{"compound": "HgMg3Te4", "space_group": "Amm2", "method": "CAM-B3LYP", "computed bandgap energy [eV]": 4.24}
{"compound": "rutile stannic oxide", "space_group": "P4_2/mnm", "system": "+1.5% biaxial strain in the (100) plane", "method": "WC", "computed bandgap energy [eV]": 0.91, "expt.": "unstrained SnO2 (rutile, P42/mnm): band gap 3.6 eV (single crystal)"}
{"compound": "monoclinic Gd4O4SeS", "space_group": "C2/m", "method": "HSE06", "computed bandgap energy [eV]": 3.46}
{"compound": "orthorhombic Ca2SnO4 (dicalcium stannate)", "space_group": "Pbam", "method": "optB88-vdW", "computed bandgap energy [eV]": 2.98, "expt.": "band gap 5.05 eV"}
{"compound": "Li2ZnBr3Cl", "space_group": "Cm", "method": "DD-r2SCANH+SOC", "computed bandgap energy [eV]": 6.76}
{"compound": "tetragonal MoTa4", "space_group": "I4/m", "method": "HSE06", "computed bandgap energy [eV]": 0.00}
{"compound": "cubic AlCoMn2", "space_group": "F-43m", "system": "-3% biaxial strain in the (110) plane", "method": "PBEsol", "remark": "doubtful", "computed bandgap energy [eV]": 0.00}
{"compound": "tetragonal Cu2IrMn", "space_group": "I4/mmm", "method": "vdW-DF-cx", "computed bandgap energy [eV]": 0.00}
{"compound": "AgAsN2", "space_group": "I-42d", "method": "HSE06", "computed bandgap energy [eV]": 1.95}
{"compound": "trigonal ZnBeMgSe3", "space_group": "P3m1", "system": "+3.6% shear strain between [1-100] and [0001]", "method": "PBEsol", "computed bandgap energy [eV]": 2.03}
{"compound": "tetragonal Cu8TiZrSc2", "space_group": "I4/mmm", "system": "on the lattice of Sc2ZrTiAg8", "method": "HSE06", "computed bandgap energy [eV]": 0.00}
{"compound": "Sn2PbSiO8", "space_group": "Cmm2", "system": "on the lattice of Sn2GeSiO8", "method": "HSE06", "computed bandgap energy [eV]": 3.38}